{"compound": "CuTaHf", "space_group": "No. 123", "method": "r²SCAN+rVV10", "ΔHf [eV per atom]": 0.04}
{"compound": "Ga2B2P3Sb", "space_group": "No. 160", "method": "DFT (PBEsol)", "ΔHf [eV per atom]": -0.09}
{"compound": "CuPt2Zn", "space_group": "I-4m2", "method": "TM", "ΔHf [eV per atom]": -0.25}
{"compound": "TiYN2", "space_group": "No. 166", "method": "optB88-vdW", "ΔHf [eV per atom]": -1.93}
{"compound": "Zn3RuY4", "space_group": "No. 123", "method": "rev-vdW-DF2", "ΔHf [eV per atom]": -0.40}
{"compound": "Cu4Cd", "space_group": "No. 87", "method": "hybrid DFT (HSE06)", "ΔHf [eV per atom]": 0.02}
{"compound": "GaNiAs", "space_group": "No. 216", "method": "RPA@r²SCAN", "ΔHf [eV per atom]": -0.28}
{"compound": "ordered In0.5Al0.5S", "space_group": "No. 15", "method": "DFT (r2SCAN)", "ΔHf [eV per atom]": -0.98}
{"compound": "HBiS2", "space_group": "C2/m", "method": "DFT (LDA)", "remark": "doubtful: it includes the strain energy of another functional's geometry", "ΔHf [eV per atom]": -0.33}
{"compound": "CaAu2AgZn2", "space_group": "P-3m1", "method": "WC", "ΔHf [eV per atom]": -0.41}
{"compound": "AlCuCOCl4", "space_group": "No. 2", "method": "optB88-vdW", "remark": "doubtful: it includes the strain energy of another functional's geometry", "ΔHf [eV per atom]": -1.26}
{"compound": "VRh7", "space_group": "Fm-3m", "method": "r²SCAN+rVV10", "ΔHf [eV per atom]": -0.20}
{"compound": "BiSbS2Te", "space_group": "No. 10", "method": "DFT (LDA)", "ΔHf [eV per atom]": -0.22}
{"compound": "MgCu2SiTe4", "space_group": "No. 121", "method": "SCAN+rVV10", "ΔHf [eV per atom]": -0.28}
{"compound": "Al8As5Sb3", "space_group": "R3m", "method": "PET-OMAD-S (machine-learned potential)", "ΔHf [eV per atom]": -0.28}
{"compound": "PbK2F2Cl2", "space_group": "No. 139", "method": "AM05", "remark": "doubtful: it includes the strain energy of another functional's geometry", "ΔHf [eV per atom]": -2.05}